r²SCAN run on GaZnTa (Amm2) finished: number of electrons in occupied 5d states per Ta atom = 4.3, DOS-weighted average of E − EF over occupied Ta 5d states = -2.09 eV, number of electrons in occupied 3d states per Zn atom = 9.9, DOS-weighted average of E − EF over occupied Zn 3d states = -7.94 eV, number of electrons in occupied 4s states per Ga atom = 1.1, DOS-weighted average of E − EF over occupied Ga 4s states = -7.95 eV
r²SCAN run on Ir2RuScB (P4/mmm) finished: number of electrons in occupied 2p states per B atom = 2.6, DOS-weighted average of E − EF over occupied B 2p states = -5.28 eV
r²SCAN+rVV10 run on PuCuNaTe3 (Cmcm) finished: number of electrons in occupied 3d states per Cu atom = 9.8, barycentre of the filled part of the Cu 3d band referenced to the valence band edge Ev = -2.28 eV, number of electrons in occupied 6d states per Pu atom = 2.5, number of electrons in occupied 5f states per Pu atom = 5.2, barycentre of the filled part of the Pu 5f band referenced to the valence band edge Ev = -1.29 eV, number of electrons in occupied 5s states per Te atom = 1.7
r²SCAN run on Al3AuCu2Zr3 (P-62m) finished: number of electrons in occupied 4d states per Zr atom = 3.1, DOS-weighted average of E − EF over occupied Zr 4d states = -2.09 eV, number of electrons in occupied 3d states per Cu atom = 9.6, DOS-weighted average of E − EF over occupied Cu 3d states = -3.66 eV, number of electrons in occupied 5d states per Au atom = 9.4, DOS-weighted average of E − EF over occupied Au 5d states = -6.51 eV
r²SCAN run on CaAl2As2O7 (R32) finished: number of electrons in occupied 3p states per Al atom = 0.7, barycentre of the filled part of the Al 3p band referenced to the valence band edge Ev = -3.70 eV, number of electrons in occupied 4s states per As atom = 1.3, barycentre of the filled part of the As 4s band referenced to the valence band edge Ev = -6.63 eV, number of electrons in occupied 4p states per As atom = 1.7, barycentre of the filled part of the As 4p band referenced to the valence band edge Ev = -3.64 eV
r²SCAN run on Fe5MoTi2B2 (P4/mbm) finished: number of electrons in occupied 2p states per B atom = 2.7, DOS-weighted average of E − EF over occupied B 2p states = -4.43 eV
r²SCAN+rVV10 run on ULi2Cs2S4 (C2/m) finished: number of electrons in occupied 5p states per Cs atom = 5.9, barycentre of the filled part of the Cs 5p band referenced to the valence band edge Ev = -9.37 eV, number of electrons in occupied 6d states per U atom = 2.4, number of electrons in occupied 5f states per U atom = 2.9, barycentre of the filled part of the U 5f band referenced to the valence band edge Ev = -1.11 eV, number of electrons in occupied 3p states per S atom = 4.9
r²SCAN run on Al4CuLa3 (Pmmn) finished: number of electrons in occupied 5d states per La atom = 2.2, DOS-weighted average of E − EF over occupied La 5d states = -1.72 eV, number of electrons in occupied 4f states per La atom = 0.1, DOS-weighted average of E − EF over occupied La 4f states = -1.28 eV, number of electrons in occupied 3d states per Cu atom = 9.7, DOS-weighted average of E − EF over occupied Cu 3d states = -3.40 eV
r²SCAN run on Bi2P4O13 (C2/c) finished: number of electrons in occupied 2p states per O atom = 5.0, barycentre of the filled part of the O 2p band referenced to the valence band edge Ev = -2.87 eV
r²SCAN run on SnIn4Mg7 (P-3m1) finished: number of electrons in occupied 5p states per Sn atom = 3.3, DOS-weighted average of E − EF over occupied Sn 5p states = -3.13 eV
r²SCAN run on NiTaAs2 (Pnma) finished: number of electrons in occupied 4p states per As atom = 3.6, DOS-weighted average of E − EF over occupied As 4p states = -4.51 eV
r²SCAN run on HfZrN2 (P63/mmc) finished: number of electrons in occupied 5d states per Hf atom = 2.2, DOS-weighted average of E − EF over occupied Hf 5d states = -5.28 eV, number of electrons in occupied 4d states per Zr atom = 2.6, DOS-weighted average of E − EF over occupied Zr 4d states = -3.52 eV, number of electrons in occupied 2p states per N atom = 4.1, DOS-weighted average of E − EF over occupied N 2p states = -5.44 eV
r²SCAN run on CuPd9Ti2 (P4/mmm) finished: number of electrons in occupied 3d states per Ti atom = 2.6, DOS-weighted average of E − EF over occupied Ti 3d states = -2.59 eV, number of electrons in occupied 4d states per Pd atom = 9.3, DOS-weighted average of E − EF over occupied Pd 4d states = -2.97 eV, number of electrons in occupied 3d states per Cu atom = 9.8, DOS-weighted average of E − EF over occupied Cu 3d states = -2.03 eV
r²SCAN run on Zn7Mg12Ba2 (P-6) finished: number of electrons in occupied 5p states per Ba atom = 6.0, DOS-weighted average of E − EF over occupied Ba 5p states = -13.69 eV, number of electrons in occupied 3d states per Zn atom = 10, DOS-weighted average of E − EF over occupied Zn 3d states = -7.39 eV
r²SCAN+U run on ULaBa2O6 (I4/m) finished: number of electrons in occupied 5p states per Ba atom = 5.9, barycentre of the filled part of the Ba 5p band referenced to the valence band edge Ev = -12.42 eV, number of electrons in occupied 5d states per La atom = 1.2, barycentre of the filled part of the La 5d band referenced to the valence band edge Ev = -3.39 eV, number of electrons in occupied 4f states per La atom = 0.3, barycentre of the filled part of the La 4f band referenced to the valence band edge Ev = -2.42 eV
r²SCAN run on Nb5W4Mo (P4/mmm) finished: number of electrons in occupied 4d states per Nb atom = 4.2, DOS-weighted average of E − EF over occupied Nb 4d states = -2.12 eV, number of electrons in occupied 5d states per W atom = 4.9, DOS-weighted average of E − EF over occupied W 5d states = -2.01 eV, number of electrons in occupied 4d states per Mo atom = 5.3, DOS-weighted average of E − EF over occupied Mo 4d states = -1.93 eV
r²SCAN run on Ce3Y5N8 (R-3m) finished: number of electrons in occupied 2p states per N atom = 4.1, DOS-weighted average of E − EF over occupied N 2p states = -3.02 eV
r²SCAN run on Al3CoEr2 (P6_3/mmc) finished: number of electrons in occupied 5d states per Er atom = 2.2, DOS-weighted average of E − EF over occupied Er 5d states = -2.13 eV, number of electrons in occupied 3d states per Co atom = 7.8, DOS-weighted average of E − EF over occupied Co 3d states = -1.79 eV, number of electrons in occupied 3p states per Al atom = 2.4, DOS-weighted average of E − EF over occupied Al 3p states = -2.98 eV
r²SCAN+U run on Ag2CuPt2O6 (C2/m) finished: number of electrons in occupied 2p states per O atom = 4.9, barycentre of the filled part of the O 2p band referenced to the valence band edge Ev = -4.30 eV
r²SCAN run on In5Th3 (Cmcm) finished: number of electrons in occupied 5p states per In atom = 2.0, DOS-weighted average of E − EF over occupied In 5p states = -2.36 eV
r²SCAN run on Pd3RhCa2As4 (P-4m2) finished: number of electrons in occupied 4p states per As atom = 3.8, DOS-weighted average of E − EF over occupied As 4p states = -3.96 eV
r²SCAN run on orthorhombic VInO4 finished: number of electrons in occupied 2p states per O atom = 4.8, barycentre of the filled part of the O 2p band referenced to the valence band edge Ev = -1.95 eV
r²SCAN run on Rb3TeO4F (P-43m) finished: number of electrons in occupied 4p states per Rb atom = 6.0, barycentre of the filled part of the Rb 4p band referenced to the valence band edge Ev = -7.98 eV, number of electrons in occupied 5s states per Te atom = 0.7, barycentre of the filled part of the Te 5s band referenced to the valence band edge Ev = -7.50 eV, number of electrons in occupied 5p states per Te atom = 1.4, barycentre of the filled part of the Te 5p band referenced to the valence band edge Ev = -3.52 eV
r²SCAN run on Al2GaPt5 (Pbam) finished: number of electrons in occupied 3p states per Al atom = 2.1, DOS-weighted average of E − EF over occupied Al 3p states = -5.44 eV
r²SCAN run on AuYBaSi3 (Fmmm) finished: number of electrons in occupied 3p states per Si atom = 3.3, DOS-weighted average of E − EF over occupied Si 3p states = -3.33 eV
r²SCAN run on Al2GaN3 (Cm) finished: number of electrons in occupied 4s states per Ga atom = 0.7, barycentre of the filled part of the Ga 4s band referenced to the valence band edge Ev = -6.99 eV, number of electrons in occupied 4p states per Ga atom = 1.0, barycentre of the filled part of the Ga 4p band referenced to the valence band edge Ev = -3.06 eV, number of electrons in occupied 3p states per Al atom = 0.8, barycentre of the filled part of the Al 3p band referenced to the valence band edge Ev = -3.12 eV
r²SCAN+rVV10 run on SbNSe (P2_1/c) finished: number of electrons in occupied 5s states per Sb atom = 1.8, barycentre of the filled part of the Sb 5s band referenced to the valence band edge Ev = -8.54 eV, number of electrons in occupied 5p states per Sb atom = 2.5, barycentre of the filled part of the Sb 5p band referenced to the valence band edge Ev = -2.82 eV, number of electrons in occupied 2p states per N atom = 3.0, barycentre of the filled part of the N 2p band referenced to the valence band edge Ev = -6.85 eV
r²SCAN run on TcLi8O6 (R-3) finished: number of electrons in occupied 4d states per Tc atom = 4.8, barycentre of the filled part of the Tc 4d band referenced to the valence band edge Ev = -3.33 eV, number of electrons in occupied 2p states per O atom = 5.3, barycentre of the filled part of the O 2p band referenced to the valence band edge Ev = -3.30 eV
r²SCAN+rVV10 run on Ag2In2TeSe3 (C2) finished: number of electrons in occupied 4d states per Ag atom = 9.9, barycentre of the filled part of the Ag 4d band referenced to the valence band edge Ev = -3.41 eV, number of electrons in occupied 5s states per In atom = 1.1, barycentre of the filled part of the In 5s band referenced to the valence band edge Ev = -6.27 eV, number of electrons in occupied 5p states per In atom = 1.6, number of electrons in occupied 5s states per Te atom = 1.7
r²SCAN run on Y3AsO6 (Cmc2_1) finished: number of electrons in occupied 2p states per O atom = 4.9, barycentre of the filled part of the O 2p band referenced to the valence band edge Ev = -2.96 eV
r²SCAN run on In5Au2Y4 (P2/m) finished: number of electrons in occupied 4d states per Y atom = 2.1, DOS-weighted average of E − EF over occupied Y 4d states = -2.30 eV, number of electrons in occupied 5d states per Au atom = 9.5, DOS-weighted average of E − EF over occupied Au 5d states = -5.29 eV, number of electrons in occupied 5s states per In atom = 1.2, DOS-weighted average of E − EF over occupied In 5s states = -5.61 eV
r²SCAN run on PtLaSiN (P4/nmm) finished: number of electrons in occupied 3p states per Si atom = 2.4, DOS-weighted average of E − EF over occupied Si 3p states = -5.03 eV, number of electrons in occupied 2p states per N atom = 4.1, DOS-weighted average of E − EF over occupied N 2p states = -4.11 eV